Calculated properties

Crystal & Space group & System & Functional & Remark & Result \\
\hline
cobalt aluminum silicide (Co2AlSi2) & P-3m1 & (11-20) surface plane, 7.8 Å film & revPBE & - & mean density of states in a window of roughly ±0.2 eV centred on E_F 0.550 states/eV per atom \\
MnP-type IrSi & Pnma & (100) surface, 5.5 Å film & rev-vdW-DF2 & - & mean density of states in a window of roughly ±0.2 eV centred on E_F 0.944 states/eV per atom \\
TaGe2 & P6222 & (0001) surface, 11.3 Å film & r²SCAN & - & mean density of states in a window of roughly ±0.2 eV centred on E_F 0.647 states/eV per atom \\
ruthenium oxide (RuO2) & I4_1/amd & (110) surface plane, 4.0 Å film & PW91 & - & mean density of states in a window of roughly ±0.2 eV centred on E_F 1.343 states/eV per atom \\
In & Fm-3m & (001) surface plane, 7.2 Å film & GGA-PBE & doubtful & mean density of states in a window of roughly ±0.2 eV centred on E_F 0.394 states/eV per atom \\
MnP-type ZrTe & Pnma & (100) surface plane, 11.1 Å film & optB88-vdW & - & mean density of states in a window of roughly ±0.2 eV centred on E_F 0.808 states/eV per atom \\
iron boride (FeB) & Pnma & (001) surface plane, 5.9 Å film & MS2 & - & mean density of states in a window of roughly ±0.2 eV centred on E_F 0.474 states/eV per atom; spin polarization P close to the Fermi level -17.71 %; max. atomic spin moment m_s 2.265 μB \\
Mo3CP2 & R32 & (10-10) surface plane, 4.7 Å film & r²SCAN & - & mean density of states in a window of roughly ±0.2 eV centred on E_F 0.611 states/eV per atom \\